{"compound": "ReV3", "space_group": "P4/mmm, no. 123", "system": "at the lattice parameters of Mo3Re", "method": "r2SCAN meta-GGA", "mean distance to the nearest neighbour [Å]": 2.718, "mean distance from the V site to its 8 nearest neighbours [Å]": 2.718}
{"compound": "Ta6Ti", "space_group": "R-3, no. 148", "system": "+2.25% equibiaxial strain in (0001), other strain components zero", "method": "DFT (PBEsol)", "mean distance to the nearest neighbour [Å]": 2.820, "shortest distance from Ta to its first shell of neighbours [Å]": 2.820, "longest distance from Ta to its first shell of neighbours [Å]": 2.903}
{"compound": "Ge7SeTe6", "space_group": "R3, no. 146", "system": "-3.6% equibiaxial strain in (0001), other strain components zero", "method": "r2SCAN meta-GGA", "mean distance to the nearest neighbour [Å]": 2.699, "shortest distance from Se to its first shell of neighbours [Å]": 2.580, "longest distance from Se to its first shell of neighbours [Å]": 2.580}
{"compound": "famatinite Cu3SbS4", "space_group": "I-42m", "system": "+1.5% biaxial strain in the (001) plane, other dimensions held", "method": "r2SCAN meta-GGA", "mean distance to the nearest neighbour [Å]": 2.331, "shortest distance from S to its first shell of neighbours [Å]": 2.311, "longest distance from S to its first shell of neighbours [Å]": 2.458}
{"compound": "AlOCl", "system": "sheet, on the lattice of VOCl", "method": "DFT (PBEsol)", "mean distance to the nearest neighbour [Å]": 2.083, "height between the outermost atoms [Å]": 4.882, "mean distance from the Al site to its 6 nearest neighbours [Å]": 2.097}
{"compound": "PtIrReV", "space_group": "Pmm2, no. 25", "system": "-4.5% equibiaxial strain in (001), other strain components zero", "method": "DFT (PBE)", "mean distance to the nearest neighbour [Å]": 2.596, "shortest distance from Pt to its first shell of neighbours [Å]": 2.597, "longest distance from Pt to its first shell of neighbours [Å]": 2.777}
{"compound": "rock salt indium nitride", "system": "[110], [001] shear strain component = +1.5%", "method": "DFT (PBEsol)", "mean distance to the nearest neighbour [Å]": 2.320, "shortest distance from N to its first shell of neighbours [Å]": 2.320, "longest distance from N to its first shell of neighbours [Å]": 2.320}
{"compound": "high quartz (silica)", "system": "-3.6% [1-100] uniaxial strain, lateral dimensions fixed", "method": "DFT (PBEsol)", "mean distance to the nearest neighbour [Å]": 1.604, "shortest distance from O to its first shell of neighbours [Å]": 1.603, "longest distance from O to its first shell of neighbours [Å]": 1.608}
{"compound": "NaAgCl2", "space_group": "P-3m1", "system": "-2.25% biaxial strain in the (0001) plane, other dimensions held", "method": "DFT (PBEsol)", "mean distance to the nearest neighbour [Å]": 2.713, "shortest distance from Cl to its first shell of neighbours [Å]": 2.695, "longest distance from Cl to its first shell of neighbours [Å]": 2.739}
{"compound": "BiSb5Te6", "space_group": "P3m1, no. 156", "system": "+2.4% equibiaxial strain in (0001), other strain components zero", "method": "PBE+D3(BJ)", "mean distance to the nearest neighbour [Å]": 3.065, "shortest distance from Te to its first shell of neighbours [Å]": 3.042, "longest distance from Te to its first shell of neighbours [Å]": 3.482}
{"compound": "CaNa4CS", "space_group": "P-6m2, no. 187", "system": "[11-20], [0001] shear strain component = +1.5%", "method": "DFT (PBEsol)", "mean distance to the nearest neighbour [Å]": 2.681, "shortest distance from C to its first shell of neighbours [Å]": 2.594, "longest distance from C to its first shell of neighbours [Å]": 2.594}
{"compound": "ordered AuGaSe1.5Te0.5", "space_group": "P3m1, no. 156", "system": "at the lattice parameters of In2Ga2Se3Te", "method": "PBE+D3(BJ)", "mean distance to the nearest neighbour [Å]": 2.508, "mean distance from the Au site to its 4 nearest neighbours [Å]": 2.471}